Relaxed structures from a DFT study of an O vacancy holding one H in amorphous In-Ti oxide (In:Ti = 5:1)

They can include metastable forms and reference structures, such as a clean host or a free molecule. Learned potentials proposed many of the starting structures, and made any amorphous part.

A periodic cell (HIn50O94Ti10, charge +1), relaxed in r2SCAN:
155
Lattice="12.6424 0 0 0 12.6424 0 0 0 12.6424" pbc="T T T"
O 10.01 8.728 0.09
In 0.283 0.319 0.195
O 6.339 2.975 0.185
In 11.816 9.756 0.154
O 5.926 12.562 0.311
O 0.918 10.894 0.425
Ti 0.44 6.492 0.541
O 8.424 1.213 0.619
O 11.242 5.895 0.633
In 5.832 10.391 0.807
O 8.22 10.773 0.833
In 3.884 0.324 0.947
O 0.728 4.549 0.893
O 5.166 7.988 0.858
In 8.296 3.416 1.129
O 8.436 5.594 1.055
Ti 6.751 6.607 1.121
O 3.645 10.749 1.137
In 11.719 3.239 1.196
In 9.876 12.396 1.221
O 0.055 8.163 1.278
O 1.834 0.445 1.74
O 2.1 6.415 1.702
O 11.619 1.101 1.769
O 3.253 3.751 1.771
In 3.323 8.118 1.922
In 9.202 9.282 2.042
O 7.408 8.094 2.112
O 10.91 10.663 2.147
In 7.025 0.544 2.152
In 5.272 3.342 2.167
O 5.876 5.525 2.405
O 10.1 3.547 2.473
Ti 1.905 4.7 2.462
In 10.187 5.764 2.488
In 1.877 11.01 2.47
O 4.935 1.054 2.604
O 7.238 2.645 2.801
O 6.103 10.998 2.826
O 9.004 0.197 3.143
O 10.351 7.819 3.087
O 0.487 3.369 3.232
O 12.32 5.785 3.25
O 1.877 8.984 3.293
In 12.636 7.86 3.432
In 0.662 1.258 3.522
O 4.41 8.009 3.777
In 6.312 9.087 3.783
In 10.001 1.993 3.865
O 0.596 11.803 3.925
O 8.778 5.678 3.957
O 8.471 9.732 4.089
O 2.23 5.008 4.186
In 11.474 10.849 4.223
O 3.175 11.232 4.167
In 4.926 12.287 4.22
O 5.002 3.38 4.264
In 5.683 5.906 4.545
O 6.804 0.399 4.737
In 8.9 7.666 4.693
O 2.39 1.456 4.792
Ti 0.201 4.701 4.765
O 11.636 1.323 4.858
In 8.355 11.665 4.872
In 6.788 2.567 5.016
O 6.857 7.553 5.031
O 11.993 9.024 5.023
In 3.306 9.261 5.077
In 3.195 3.343 5.263
O 8.819 2.661 5.398
O 11.266 4.239 5.523
O 0.591 6.59 5.539
O 5.323 10.141 5.486
O 10.232 11.568 5.679
O 6.888 4.647 5.821
In 9.063 4.774 5.753
O 4.122 5.342 5.937
In 2.292 12.304 5.867
O 1.283 3.935 6.272
O 4.502 12.503 6.349
O 9.796 6.841 6.369
In 2.302 6.094 6.64
In 11.8 7.698 6.678
O 2.31 10.291 6.695
In 11.184 0.402 6.761
O 0.49 12.358 6.839
O 7.735 10.95 6.853
Ti 5.897 11.023 7.011
O 3.286 7.976 7.103
O 6.506 2.315 7.233
O 3.919 3.101 7.372
In 5.543 4.589 7.466
In 11.401 3.658 7.595
O 5.764 6.699 7.577
O 10.19 1.894 7.732
O 9.279 4.403 7.855
O 11.724 5.758 7.938
In 4.835 1.265 8.018
O 10.631 8.907 7.957
In 8.291 2.529 8.159
Ti 2.128 9.257 8.191
O 5.915 9.546 8.186
In 8.637 9.532 8.162
In 2.023 3.279 8.258
Ti 4.883 7.956 8.309
O 0.717 8.097 8.334
O 2.722 0.881 8.518
O 0.151 2.233 8.471
O 1.984 5.394 8.576
In 9.749 6.379 8.61
O 5.674 12.07 8.604
In 0.742 12.522 8.835
O 11.21 12.094 8.887
O 8.154 7.666 8.957
O 6.207 4.638 9.44
O 3.519 9.312 9.376
In 0.289 6.199 9.575
O 1.374 10.573 9.614
In 11.312 9.196 9.933
O 5.096 7.388 10.049
H 0.511 10.285 10.007
O 9.388 10.255 10.029
In 5.063 10.695 9.983
O 11.571 4.016 10.101
O 5.222 1.823 10.214
O 8.213 2.655 10.265
O 1.804 3.009 10.33
In 7.006 6.432 10.276
O 10.984 7.117 10.259
O 8.434 0.014 10.435
Ti 12.508 2.422 10.424
Ti 10.188 12.448 10.393
O 9.01 5.279 10.531
In 3.091 1.098 10.561
O 10.813 1.609 10.592
Ti 9.763 3.544 10.729
O 0.889 0.524 10.784
O 3.661 11.769 11.145
In 5.347 3.827 11.159
In 7.028 1.15 11.524
O 3.594 4.919 11.53
O 0.891 6.447 11.5
O 6.239 9.994 11.459
In 8.291 9.61 11.657
In 4.153 6.908 11.831
In 2.496 10.222 11.818
O 7.825 7.569 11.897
In 9.754 6.654 12.021
O 10.98 11.901 12.098
O 6.027 5.758 12.18
O 0.246 2.421 12.305
In 2.213 3.632 12.325
O 3.418 1.924 12.396
O 2.708 8.313 12.435
O 9.985 3.476 12.464

A periodic cell (HIn50O94Ti10, charge +1), relaxed in HSE06:
155
Lattice="12.6424 0 0 0 12.6424 0 0 0 12.6424" pbc="T T T"
O 10.002 8.756 0.107
In 0.254 0.291 0.199
O 6.325 2.995 0.233
O 5.864 0.061 0.33
Ti 0.421 6.44 0.533
O 0.896 10.878 0.52
O 8.414 1.224 0.636
O 11.229 5.904 0.617
In 5.943 10.634 0.791
O 8.202 10.785 0.787
O 0.708 4.498 0.885
O 5.092 7.705 0.904
In 3.827 0.449 1.14
In 8.28 3.451 1.129
O 8.432 5.607 1.07
Ti 6.718 6.59 1.123
O 3.715 10.898 1.142
In 11.701 3.192 1.211
O 0.048 8.13 1.225
In 9.865 12.388 1.238
O 2.029 6.333 1.74
O 1.772 0.436 1.803
O 11.592 1.077 1.77
O 3.248 3.692 1.789
In 3.315 7.94 1.986
O 7.366 8.123 2.044
In 9.194 9.283 2.02
In 7.024 0.641 2.173
In 5.29 3.411 2.228
O 10.839 10.684 2.204
O 10.086 3.548 2.463
Ti 1.868 4.605 2.472
O 5.912 5.503 2.46
In 10.164 5.761 2.471
In 1.844 11.004 2.522
O 4.974 1.064 2.718
O 7.249 2.684 2.832
O 6.146 11.025 2.837
O 8.934 0.205 3.148
O 10.318 7.81 3.059
O 0.455 3.352 3.229
O 1.885 8.959 3.244
O 12.277 5.785 3.288
In 12.594 7.863 3.355
In 0.606 1.247 3.556
In 6.323 9.077 3.742
In 9.921 2.003 3.84
O 4.425 8.007 3.788
O 8.821 5.682 3.997
O 0.578 11.781 3.981
O 8.457 9.712 4.076
O 3.197 11.236 4.124
O 2.206 4.958 4.171
In 11.447 10.825 4.23
O 5 3.341 4.31
In 4.968 12.24 4.285
In 5.705 5.905 4.595
In 8.915 7.666 4.699
O 11.541 1.298 4.803
O 2.342 1.443 4.798
Ti 0.193 4.732 4.792
O 6.808 0.383 4.867
In 8.321 11.626 4.876
O 6.873 7.551 4.994
O 11.983 8.981 4.973
In 3.324 9.261 5.034
In 6.775 2.552 5.074
In 3.182 3.306 5.282
O 8.801 2.686 5.394
O 5.357 10.181 5.439
O 11.29 4.236 5.558
O 0.585 6.539 5.576
O 10.193 11.539 5.674
In 9.07 4.775 5.775
In 2.234 12.259 5.816
O 6.889 4.638 5.857
O 4.119 5.319 5.92
O 1.313 3.932 6.29
O 9.81 6.888 6.394
O 4.455 12.467 6.384
O 2.251 10.232 6.541
In 2.306 6.044 6.644
In 11.114 0.411 6.706
In 11.803 7.691 6.661
O 0.446 12.482 6.788
O 7.713 10.879 6.902
O 3.253 7.944 7.035
Ti 5.88 10.995 7.027
O 6.507 2.293 7.287
O 3.931 3.095 7.385
In 5.528 4.564 7.475
In 11.395 3.659 7.615
O 5.7 6.67 7.593
O 10.172 1.911 7.702
O 9.28 4.417 7.859
O 10.759 9.027 7.925
In 4.819 1.232 8.041
O 11.721 5.741 7.971
Ti 2.075 9.235 8.087
O 5.747 9.505 8.124
In 8.294 2.554 8.187
In 8.778 9.56 8.169
In 2.038 3.27 8.292
Ti 4.789 7.902 8.299
O 0.683 8.085 8.316
O 0.136 2.277 8.505
O 2.705 0.972 8.554
O 1.993 5.39 8.592
In 9.776 6.38 8.644
O 5.617 12.006 8.627
In 0.626 0.001 8.782
O 8.192 7.695 8.908
O 11.146 12.128 8.876
O 1.384 10.714 9.169
O 3.394 9.184 9.319
O 6.216 4.662 9.434
In 0.302 6.212 9.577
H 2.13 10.982 9.748
In 11.518 9.293 9.86
In 4.986 10.546 9.94
O 9.457 10.275 10.044
O 5.1 7.424 10.066
O 11.563 4.012 10.156
In 7.019 6.466 10.24
O 11.029 7.197 10.233
O 5.21 1.806 10.267
O 8.21 2.684 10.281
O 1.766 3.019 10.363
Ti 10.176 12.459 10.408
O 8.435 0.022 10.478
Ti 12.495 2.433 10.463
O 9.059 5.302 10.529
In 3.053 1.035 10.58
O 10.792 1.628 10.582
O 0.85 0.507 10.772
Ti 9.77 3.551 10.757
O 3.373 11.549 10.845
In 5.415 3.832 11.157
In 7.034 1.173 11.532
O 0.903 6.4 11.511
O 6.203 10.055 11.478
O 3.644 4.862 11.573
In 8.303 9.622 11.62
In 4.171 6.847 11.821
O 7.851 7.6 11.829
In 9.78 6.712 11.991
O 6.111 5.731 12.14
In 2.579 10.186 12.126
O 10.97 11.928 12.107
O 0.213 2.378 12.321
In 2.216 3.612 12.325
O 3.292 1.825 12.411
O 9.97 3.472 12.477
O 2.743 8.252 12.518
In 11.865 9.681 12.624

A periodic cell (HIn50O94Ti10, charge +1), relaxed in r2SCAN:
155
Lattice="12.6424 0 0 0 12.6424 0 0 0 12.6424" pbc="T T T"
O 10.079 8.882 0.112
In 0.329 0.312 0.19
O 6.331 2.989 0.168
O 5.936 12.52 0.316
O 0.929 10.872 0.37
O 11.178 5.945 0.59
Ti 0.409 6.441 0.558
In 11.801 9.853 0.559
O 8.395 1.234 0.664
In 3.874 0.236 0.845
O 0.694 4.513 0.94
O 5.123 8.012 0.887
In 5.8 10.305 0.891
O 8.206 10.802 0.9
In 11.684 3.195 1.121
In 8.281 3.416 1.149
O 8.344 5.566 1.115
Ti 6.739 6.585 1.18
In 9.843 12.423 1.229
O 0.055 8.138 1.319
O 3.685 10.689 1.357
O 1.853 0.452 1.732
O 11.583 1.085 1.652
O 3.249 3.764 1.749
O 2.092 6.43 1.704
In 3.273 8.223 1.931
In 9.112 9.295 2.105
In 6.993 0.525 2.191
In 5.234 3.288 2.167
O 7.341 8.107 2.171
O 10.808 10.693 2.261
O 5.82 5.517 2.421
In 10.136 5.763 2.446
O 4.875 1.05 2.549
O 10.12 3.534 2.459
Ti 1.925 4.718 2.47
In 1.924 11.04 2.527
O 7.21 2.655 2.811
O 6.108 11.005 2.902
O 10.28 7.802 3.068
O 9.015 0.215 3.163
O 12.275 5.748 3.233
O 0.567 3.354 3.288
In 0.019 7.812 3.447
O 1.832 9.024 3.351
In 0.786 1.257 3.574
O 4.335 8.097 3.824
O 0.48 11.835 3.765
In 10.015 1.986 3.859
In 6.244 9.101 3.889
O 8.751 5.619 3.953
O 2.268 5.057 4.189
O 8.429 9.73 4.172
In 4.862 12.329 4.202
O 5.008 3.396 4.278
In 11.44 10.887 4.304
O 3.084 11.334 4.347
In 5.695 5.844 4.544
O 6.775 0.444 4.626
In 8.843 7.621 4.681
O 11.713 1.427 4.82
Ti 0.197 4.667 4.754
O 2.458 1.446 4.912
O 11.932 9.026 4.945
In 8.326 11.698 4.895
In 6.794 2.572 5.031
O 6.816 7.514 5.064
In 3.237 9.34 5.159
In 3.216 3.37 5.3
O 8.84 2.62 5.432
O 0.566 6.597 5.478
O 11.298 4.247 5.607
O 5.266 10.123 5.602
O 10.219 11.747 5.692
In 9.088 4.735 5.763
O 6.902 4.64 5.877
O 4.152 5.336 5.969
O 1.314 3.966 6.245
In 2.453 12.431 6.217
O 9.769 6.733 6.321
O 4.647 12.573 6.394
In 2.317 6.142 6.54
In 11.673 7.68 6.526
In 11.3 0.561 6.697
O 2.403 10.362 6.888
O 7.656 11.079 6.857
O 0.482 12.303 6.886
Ti 5.849 11.076 7.074
O 3.183 8.005 7.224
O 6.536 2.332 7.259
O 3.907 3.095 7.458
In 5.552 4.645 7.524
O 5.662 6.776 7.637
O 10.268 8.968 7.611
In 11.422 3.764 7.715
O 10.261 1.884 7.814
O 9.315 4.426 7.899
O 0.322 8.516 7.967
In 4.896 1.309 8.104
In 8.352 2.528 8.121
O 11.762 5.889 8.065
In 8.351 9.522 8.204
In 1.99 3.42 8.265
Ti 2.019 9.261 8.321
O 5.987 9.569 8.298
O 0.195 2.247 8.417
Ti 4.821 8.037 8.389
O 2.765 0.573 8.485
O 1.98 5.483 8.485
In 9.79 6.495 8.599
O 5.69 12.102 8.706
In 0.763 12.234 8.911
O 8.1 7.603 8.951
O 11.284 11.766 9.011
In 11.404 9.577 9.242
O 6.207 4.713 9.498
In 0.51 6.669 9.496
O 3.468 9.648 9.48
H 2.003 7.809 9.627
O 0.925 10.241 9.764
O 11.482 3.865 10.035
O 9.399 10.242 9.978
O 5.046 7.489 10.116
O 5.209 1.848 10.24
O 8.251 2.662 10.236
O 11.167 7.632 10.169
In 5.074 10.828 10.155
O 1.845 2.94 10.281
Ti 12.491 2.297 10.35
In 6.988 6.518 10.359
In 3.062 1.089 10.531
O 9.166 5.444 10.531
Ti 10.168 12.312 10.478
O 10.894 1.383 10.597
O 8.419 12.559 10.64
Ti 9.727 3.663 10.71
O 0.905 0.466 10.761
In 5.312 3.864 11.181
O 3.553 11.787 11.348
O 3.557 4.943 11.539
O 0.759 6.284 11.522
O 6.263 9.983 11.53
In 2.276 10.102 11.486
In 7.022 1.18 11.573
In 8.338 9.73 11.682
In 4.096 6.939 11.88
In 9.948 6.932 11.877
O 7.944 7.648 11.907
O 10.959 11.739 12.134
O 0.258 2.419 12.231
O 6.009 5.822 12.196
In 2.173 3.624 12.295
O 3.396 1.923 12.38
O 9.96 3.459 12.438
O 2.643 8.342 12.441

A periodic cell (HIn50O94Ti10, charge +1), relaxed in HSE06:
155
Lattice="12.6424 0 0 0 12.6424 0 0 0 12.6424" pbc="T T T"
O 10.066 8.887 0.129
In 0.314 0.327 0.18
O 6.316 2.996 0.168
O 5.917 12.545 0.334
O 0.894 10.887 0.362
O 11.146 5.911 0.581
Ti 0.382 6.386 0.572
In 11.79 9.84 0.576
O 8.366 1.233 0.666
In 3.866 0.284 0.877
O 5.083 8.013 0.926
In 5.734 10.332 0.883
O 8.204 10.797 0.902
In 11.605 3.193 0.993
O 0.671 4.465 0.985
In 8.25 3.413 1.143
O 8.302 5.552 1.149
Ti 6.72 6.566 1.213
In 9.808 12.401 1.195
O 0.018 8.094 1.293
O 3.652 10.786 1.327
O 11.51 1.096 1.543
O 1.817 0.49 1.737
O 2.055 6.405 1.693
O 3.25 3.748 1.778
In 3.222 8.185 1.94
In 9.086 9.283 2.105
In 6.981 0.526 2.192
In 5.23 3.284 2.199
O 7.331 8.082 2.168
O 10.79 10.674 2.261
O 10.123 3.529 2.411
O 5.808 5.503 2.449
In 10.124 5.746 2.448
Ti 1.932 4.695 2.5
In 1.914 11.072 2.516
O 4.875 1.048 2.585
O 7.2 2.645 2.809
O 6.082 10.974 2.882
O 9.003 0.195 3.137
O 10.239 7.78 3.056
O 12.261 5.753 3.275
O 1.783 9.058 3.3
O 0.659 3.383 3.397
In 12.64 7.807 3.422
In 0.848 1.281 3.606
O 0.462 11.862 3.733
In 10.007 1.963 3.773
O 4.276 8.201 3.812
In 6.219 9.074 3.874
O 8.756 5.58 3.965
O 2.322 5.114 4.175
O 8.398 9.702 4.17
In 4.887 12.288 4.214
O 5.049 3.395 4.313
In 11.46 10.869 4.271
O 3.066 11.386 4.345
O 6.796 0.41 4.614
In 5.759 5.746 4.572
O 11.71 1.442 4.728
In 8.823 7.587 4.667
Ti 0.24 4.7 4.791
O 11.909 9.005 4.92
In 8.343 11.667 4.883
O 2.469 1.475 4.973
O 6.794 7.473 5.02
In 6.823 2.529 5.053
In 3.218 9.413 5.135
In 3.246 3.395 5.318
O 8.876 2.613 5.367
O 0.598 6.603 5.51
O 5.274 10.156 5.586
O 10.246 11.753 5.643
O 11.366 4.252 5.652
In 9.14 4.702 5.756
O 6.94 4.594 5.939
O 4.184 5.333 5.985
O 1.399 4.021 6.26
O 9.8 6.718 6.281
In 2.489 12.466 6.277
O 4.675 12.57 6.403
In 11.696 7.679 6.523
In 11.328 0.604 6.589
In 2.355 6.154 6.56
O 2.386 10.367 6.867
O 7.668 11.055 6.85
O 0.497 12.383 6.913
Ti 5.87 11.071 7.071
O 6.604 2.233 7.249
O 3.175 8.005 7.273
O 3.957 3.106 7.5
In 5.568 4.668 7.556
In 11.436 3.794 7.749
O 5.628 6.782 7.667
O 10.242 8.879 7.657
O 10.31 1.877 7.757
O 9.337 4.415 7.89
O 0.318 8.562 7.953
In 4.934 1.304 8.123
In 8.407 2.493 8.092
O 11.75 5.922 8.111
In 8.337 9.511 8.218
In 2.037 3.47 8.293
Ti 2.027 9.263 8.311
O 5.991 9.562 8.271
O 0.231 2.34 8.418
Ti 4.813 8.049 8.414
O 2.793 0.558 8.487
O 1.981 5.519 8.505
In 9.774 6.532 8.551
O 5.705 12.081 8.701
O 8.071 7.585 8.922
In 0.747 12.208 8.925
O 11.307 11.665 9.056
In 11.399 9.548 9.242
O 3.502 9.613 9.429
O 6.189 4.733 9.531
In 0.514 6.687 9.531
H 1.946 7.855 9.681
O 0.993 10.249 9.755
O 11.425 3.817 10.043
O 9.346 10.234 9.979
O 5.048 7.503 10.137
In 5.059 10.818 10.139
O 8.278 2.678 10.181
O 11.209 7.671 10.216
O 5.223 1.846 10.26
Ti 12.496 2.269 10.32
O 1.871 2.936 10.285
In 6.982 6.539 10.37
In 3.065 1.085 10.527
O 10.984 1.274 10.537
O 9.166 5.506 10.507
Ti 10.165 12.258 10.482
Ti 9.675 3.741 10.671
O 8.443 12.591 10.663
O 0.925 0.471 10.751
In 5.304 3.876 11.199
O 3.552 11.775 11.303
O 6.243 10.018 11.546
In 2.268 10.126 11.503
In 7.014 1.176 11.581
O 3.564 4.947 11.593
O 0.742 6.226 11.551
In 8.314 9.733 11.7
In 4.104 6.953 11.896
In 9.965 6.969 11.868
O 7.964 7.661 11.88
O 10.919 11.692 12.126
O 0.249 2.433 12.187
O 6.011 5.851 12.219
In 2.16 3.624 12.299
O 3.365 1.914 12.378
O 9.879 3.464 12.389
O 2.658 8.37 12.437
